Calculated properties

tetragonal Sc<sub>2</sub>ZrAuN (No. 123), recoil-free γ-ray resonance absorption by gold-197 by r2SCAN meta-GGA -> Mössbauer quadrupole splitting of gold 0.14 mm/s, principal component of the electric field gradient at the gold site 1.35 ×10²¹ V/m², EFG asymmetry parameter η at the Au site 0.00
orthorhombic YAuGa (No. 62), recoil-free γ-ray resonance absorption by gold-197 by r2SCAN meta-GGA -> Mössbauer quadrupole splitting of gold 2.09 mm/s, principal component of the electric field gradient at the gold site 19.6 ×10²¹ V/m², EFG asymmetry parameter η at the Au site 0.15
tetragonal Ti<sub>2</sub>Ni<sub>2</sub>Ir<sub>2</sub>ZnAl (No. 115), recoil-free γ-ray resonance absorption by iridium-193 by r2SCAN meta-GGA -> Mössbauer quadrupole splitting of iridium -0.23 mm/s, principal component of the electric field gradient at the iridium site -1.49 ×10²¹ V/m², EFG asymmetry parameter η at the Ir site 0.10
ZrNi2Ir (Pmmn), 193Ir Mössbauer spectrum by r2SCAN meta-GGA -> Mössbauer quadrupole splitting of iridium -2.62 mm/s, principal component of the electric field gradient at the iridium site -16.0 ×10²¹ V/m², EFG asymmetry parameter η at the Ir site 0.61
hexagonal ZrRhIr (No. 194), recoil-free γ-ray resonance absorption by iridium-193 by r2SCAN meta-GGA -> Mössbauer quadrupole splitting of iridium -1.32 mm/s, principal component of the electric field gradient at the iridium site -8.53 ×10²¹ V/m², EFG asymmetry parameter η at the Ir site 0.00
orthorhombic Ca<sub>8</sub>Pt<sub>3</sub>Au<sub>2</sub> (No. 65), recoil-free γ-ray resonance absorption by gold-197 by r2SCAN meta-GGA -> Mössbauer quadrupole splitting of gold -0.72 mm/s, principal component of the electric field gradient at the gold site -6.80 ×10²¹ V/m², EFG asymmetry parameter η at the Au site 0.03
Y2Au2Sn3 (Cmcm), 197Au Mössbauer spectrum by r2SCAN meta-GGA -> Mössbauer quadrupole splitting of gold 1.97 mm/s, principal component of the electric field gradient at the gold site 18.5 ×10²¹ V/m², EFG asymmetry parameter η at the Au site 0.21
hexagonal Mg<sub>3</sub>Ir (No. 185), recoil-free γ-ray resonance absorption by iridium-193 by r2SCAN meta-GGA -> Mössbauer quadrupole splitting of iridium -0.71 mm/s, principal component of the electric field gradient at the iridium site -4.41 ×10²¹ V/m², EFG asymmetry parameter η at the Ir site 0.49
Ba4Au2Bi5 (P2/m), 197Au Mössbauer spectrum by r2SCAN+rVV10 -> Mössbauer quadrupole splitting of gold 4.46 mm/s, principal component of the electric field gradient at the gold site 39.6 ×10²¹ V/m², EFG asymmetry parameter η at the Au site 0.62
orthorhombic Ca<sub>2</sub>RhIrSi<sub>2</sub> (No. 72), recoil-free γ-ray resonance absorption by iridium-193 by r2SCAN meta-GGA -> Mössbauer quadrupole splitting of iridium 0.91 mm/s, principal component of the electric field gradient at the iridium site 5.76 ×10²¹ V/m², EFG asymmetry parameter η at the Ir site 0.37
triclinic AuPaCl<sub>6</sub> (No. 2), recoil-free γ-ray resonance absorption by gold-197 by r2SCAN+rVV10 -> Mössbauer quadrupole splitting of gold -3.72 mm/s, principal component of the electric field gradient at the gold site -34.3 ×10²¹ V/m², EFG asymmetry parameter η at the Au site 0.38
orthorhombic La<sub>5</sub>Ru<sub>2</sub>Au<sub>2</sub> (No. 64), recoil-free γ-ray resonance absorption by gold-197 by r2SCAN meta-GGA -> Mössbauer quadrupole splitting of gold 0.54 mm/s, principal component of the electric field gradient at the gold site 4.70 ×10²¹ V/m², EFG asymmetry parameter η at the Au site 0.68